| formula | space group | theory | result |
|---|---|---|---|
| Ti-Fe-Rh-In compound TiFeRhIn | #216 | r2SCAN meta-GGA | volume 15.2 Å³ per atom |
| RbEu2Cl6 | P-31m | r2SCAN+rVV10 | site moments (Eu) 6.45 μB |
| Sr-Ca-Ag compound Sr4Ca3Ag2 | #12 | r2SCAN meta-GGA | elastic constant (C44) 4.1 GPa; elastic constant (C55) 7.0 GPa; elastic constant (C66) 13.6 GPa; elastic constant (C15) 0.4 GPa; elastic constant (C25) 0.6 GPa; elastic constant (C35) 1.0 GPa |
| TiPt2Au | Pmmn | r2SCAN meta-GGA | resistivity times mean free path along worst axis 29.0 ×10⁻¹⁶ Ω m² |
| K3Ti2NbO8 (potassium titanium niobium oxide) | #164 | r2SCAN meta-GGA | energy above hull 57 meV/atom; cohesive energy 5.74 eV/atom; density 3.33 g/cm³ |
| La-Ag-In compound La2Ag2In3 | #63 | r2SCAN meta-GGA | nearest neighbours (In–In) 2.78 Å; nearest neighbours (Ag–In) 2.80 Å; nearest neighbours (La–In) 3.34 Å |
| Sr-Pt compound Sr3Pt | #182 | r2SCAN meta-GGA | elastic constant (C11) 34.8 GPa; elastic constant (C12) 13.6 GPa; elastic constant (C13) 13.2 GPa; elastic constant (C33) 41.7 GPa; elastic constant (C44) 12.6 GPa |
| Tm-Zn compound Tm6Zn23 | #225 | r2SCAN meta-GGA | absorption of a small sphere in water (400 to 700 nm) 12 μm²/μm³; absorption of a small sphere in water (700 to 1350 nm) 3.5 μm²/μm³ |
| Ni-Cu-Zn compound Ni6Cu5Zn | #71 | r2SCAN meta-GGA | magnetic moment 0.14 μB per atom |
| Cu4ZnGe (copper zinc germanide) | #63 | r2SCAN meta-GGA | mean Bader basin volume (Cu) 12.3 Å³; mean Bader basin volume (Zn) 15.0 Å³; mean Bader basin volume (Ge) 15.4 Å³ |
| Sc-Hf-Ni compound ScHf3Ni12 | #123 | r2SCAN meta-GGA | computed band gap with spin-orbit coupling 0.00 eV |
| BaCr2S3 (barium chromium sulfide) | #63 | r2SCAN meta-GGA | elastic constant (C44) 22.4 GPa; elastic constant (C55) 17.6 GPa; elastic constant (C66) 13.6 GPa |
| VPt5Ge (vanadium platinum germanide) | #123 | r2SCAN meta-GGA | states at Fermi level with spin-orbit coupling 0.28 per eV per atom |
| Fe-Ni-Ir compound FeNiIr | #44 | r2SCAN meta-GGA | resistivity times mean free path along worst axis 23.0 ×10⁻¹⁶ Ω m² |
| RbRhNpSe3 | P21/m | r2SCAN+rVV10 | nearest neighbours (Rh–Se) 2.45 Å; nearest neighbours (Np–Se) 2.84 Å; nearest neighbours (Rb–Se) 3.42 Å |
| Sc-Pt-Cu compound Sc3PtCu2 | #164 | r2SCAN meta-GGA | permittivity at 633 nm (ε1) -4.0; permittivity at 633 nm (ε2) 6.4 |